Crystal & Symmetry & expt. & Method & Bulk modulus [GPa] \\
\hline
Al2SbTe & P4/mmm & - & r2SCAN meta-GGA & 64 \\
Ta3La2O8S2 & Pnnm & - & r2SCAN meta-GGA & 149 \\
Cd3Na2Si3O10 & C2/c & - & r2SCAN meta-GGA & 84 \\
SiO2 (silicon dioxide) & Ia-3d & SiO2 (amorphous, fused silica): bulk modulus = 36.9 GPa (Corning 7940) & r2SCAN meta-GGA & 101 \\
GaBiO3 & Pc & - & r2SCAN meta-GGA & 88 \\
AlCd2AgS4 & I-42m & - & r2SCAN meta-GGA & 64 \\
Fe4B6O13 & Cc & - & r2SCAN+U & 88 \\
AuSbS2 & P3_121 & - & r2SCAN meta-GGA & 28 \\
Si15C16P & I-43m & - & r2SCAN meta-GGA & 229 \\
Tl2AlGe3SiBO12 & I-4 & - & r2SCAN meta-GGA & 55 \\
Cu2LiS2 & I-42d & - & r2SCAN meta-GGA & 79 \\
ZnGa2O4 (zinc gallate) & P4_122 & ZnGa2O4 (spinel, Fd-3m): bulk modulus = 233 GPa & r2SCAN meta-GGA & 207 \\
Ti6FeSbO16 & Pmmm & - & r2SCAN+U & 227 \\
Sn2In5ZnO12 & I2_12_12_1 & - & r2SCAN meta-GGA & 161 \\
Sc3Y2O7 & C2/m & - & r2SCAN meta-GGA & 185 \\
K2MgTe4 & I-42d & - & r2SCAN+rVV10 & 15 \\